| Compound | Symmetry | System | Method | Remark | Result |
|---|---|---|---|---|---|
| Ti<sub>7</sub>Nb<sub>3</sub> | No. 12 | (110) slab, 13.0 Å slab | GGA-PBEsol | - | mean density of states in a window of roughly ±0.2 eV centred on E<sub>F</sub> 1.515 states/eV per atom |
| CaInAlF<sub>6</sub> | No. 149 | copper substitutional on calcium, 1 in every 6 substituted | GGA-PBEsol | - | cell spin magnetic moment 1 Bohr magnetons; largest single-site spin moment (m<sub>max</sub>) 0.685 Bohr magnetons |
| TiTaC2 | P-3m1 | (10-10) surface, 8.9 Å film | GGA-PBEsol | - | work function 4.16 eV |
| Sr<sub>3</sub>PbCu<sub>2</sub>O<sub>6</sub> | No. 5 | - | r²SCAN | doubtful | hole effective mass (harmonic mean over directions) 0.715 mₑ; largest single-site spin moment (m<sub>max</sub>) 0.457 Bohr magnetons |
| ramsdellite TiO2 | Pnma | Zn substituting for Ti, 1 in 8 | TM | - | cell spin magnetic moment 1.998 Bohr magnetons; largest single-site spin moment (m<sub>max</sub>) 0.520 Bohr magnetons |
| Mg6Pt5Ag | P2/m | (001) surface, 13.7 Å film | GGA-PBEsol | - | work function 4.28 eV |
| AsP | - | freestanding sheet | r²SCAN | - | valence band maximum below the vacuum level 6.01 eV |
| Sc<sub>2</sub>Cr<sub>2</sub>CSi<sub>2</sub> | No. 12 | (100) slab, 4.2 Å slab | vdW-DF-cx | - | magnetic moment per atom 0.82 μB/atom |